Simulation summary

When Hf₂MnRu in No. 123 is calculated with r²SCAN, the nearest neighbours (Hf–Mn) is 2.80 Å and the nearest neighbours (Hf–Ru) is 2.80 Å.
When AuGaI₄ in No. 82 is calculated with r²SCAN+rVV10, the nearest neighbours (Ga–I) is 2.57 Å and the nearest neighbours (Au–I) is 2.78 Å.
When MoMnRh₂ in No. 139 is calculated with r²SCAN, the nearest neighbours (Mn–Rh) is 2.70 Å and the nearest neighbours (Mo–Rh) is 2.70 Å.
We ran r²SCAN+rVV10 on C₉H₆BrNO in No. 14 and found that its nearest neighbours (C–H) is 1.08 Å, its nearest neighbours (C–N) is 1.31 Å, its nearest neighbours (C–O) is 1.35 Å, its nearest neighbours (C–C) is 1.37 Å and its nearest neighbours (C–Br) is 1.90 Å.
We ran r²SCAN+rVV10 on Rb₂LiYbCl₆ in No. 225 and found that its nearest neighbours (Li–Cl) is 2.52 Å, its nearest neighbours (Yb–Cl) is 2.57 Å and its nearest neighbours (Rb–Cl) is 3.60 Å.
We ran r²SCAN+rVV10 on rocksalt gadolinium bismuthide and found that its nearest neighbours (Gd–Bi) is 3.17 Å.
When TlAg2TeBr8 in P2/m is calculated with r²SCAN+rVV10, the nearest neighbours (Ag–Br) is 2.73 Å, the nearest neighbours (Te–Br) is 2.74 Å and the nearest neighbours (Tl–Br) is 2.84 Å.
We ran r²SCAN+U+rVV10 on C₁₂H₂₄Ba₂Cl₂N₄NiO₁₈ in No. 2 and found that its nearest neighbours (Ba–O) is 2.72 Å.
We ran r²SCAN on CaPd₂Pt₃ in No. 191 and found that its nearest neighbours (Pt–Pt) is 2.66 Å, its nearest neighbours (Pd–Pt) is 2.69 Å and its nearest neighbours (Ca–Pd) is 3.07 Å.
We ran r²SCAN+U on CuPtGaO₄ in No. 74 and found that its nearest neighbours (Ga–O) is 1.99 Å, its nearest neighbours (Pt–O) is 2.04 Å and its nearest neighbours (Cu–O) is 2.05 Å.
When ScCrMn in Amm2 is calculated with r²SCAN, the nearest neighbours (Cr–Cr) is 2.49 Å, the nearest neighbours (Mn–Mn) is 2.55 Å, the nearest neighbours (Cr–Mn) is 2.62 Å, the nearest neighbours (Sc–Cr) is 3.01 Å and the nearest neighbours (Sc–Mn) is 3.06 Å.
We ran r²SCAN+rVV10 on Sc₃In₃TiSe₈ in No. 166 and found that its nearest neighbours (Ti–Se) is 2.61 Å, its nearest neighbours (Sc–Se) is 2.69 Å and its nearest neighbours (In–Se) is 3.12 Å.
We ran r²SCAN on LaYIr₄Si₄ in No. 123 and found that its nearest neighbours (Ir–Si) is 2.40 Å, its nearest neighbours (Y–Si) is 3.14 Å and its nearest neighbours (La–Si) is 3.19 Å.
When Y₂Au₃Ga₂ in No. 12 is calculated with r²SCAN, the nearest neighbours (Au–Ga) is 2.64 Å and the nearest neighbours (Y–Ga) is 2.97 Å.
When KLaO₂ in No. 194 is calculated with r²SCAN, the nearest neighbours (La–O) is 2.46 Å and the nearest neighbours (K–O) is 2.88 Å.
When BaAlSi in No. 194 is calculated with r²SCAN, the nearest neighbours (Al–Si) is 2.49 Å, the nearest neighbours (Ba–Si) is 3.59 Å and the nearest neighbours (Ba–Al) is 3.60 Å.